Simulation summary

* cubic MgNaF<sub>3</sub>: DFT-PBEsol (remark: without LO-TO splitting) highest optical phonon frequency at Γ 550 cm-1